Calculated properties

- hafnium zirconate (Pc), Mg replacing Hf next to a missing O atom, O position, neighbour shell 2 Hf + 1 Zr averaging 2.11 Å, spin moment 1 μB at q = -1, 0 μB at q = -2, metastable at q = -2: DD-r²SCAN + one-dimensional multiphonon theory with HSE06 coupling (remark: such values missed their lab check badly, and real capture can be far faster) direct multiphonon capture cross-section at 300 K (electron capture at charge -1) 2e-16 cm²